Simulation summary

Q: What does r2SCAN+rVV10 give for Tl4Al2SiTe2S5 (P-1)?
A: The theoretical band gap is 0.97 eV.

Task: estimate the HSE06 result for orthorhombic NaV<sub>2</sub>O<sub>4</sub>F (Pmmn).
Answer: theoretical band gap 3.96 eV

Task: estimate the HSE06 result for monoclinic TaSbO<sub>4</sub> (P2<sub>1</sub>/c).
Answer: theoretical band gap 4.27 eV
Measurements on TaSbO4 (phase not stated) find a band gap of 3.7 eV (powder).

Task: estimate the r²SCAN result for Hf4MoN5 (I4/m).
Answer: theoretical band gap 0.00 eV

Task: estimate the HSE06 result for triclinic VO(AsO<sub>4</sub>) (P-1).
Answer: theoretical band gap 4.00 eV

Task: estimate the r²SCAN result for NaMoO3 (Im-3).
Answer: theoretical band gap 0.00 eV

Task: estimate the HSE06 result for TlLu7Ge4O20 (Pc).
Answer: theoretical band gap 3.79 eV

Task: estimate the HSE06 result for trigonal TeS (P3<sub>2</sub>21).
Answer: theoretical band gap 1.21 eV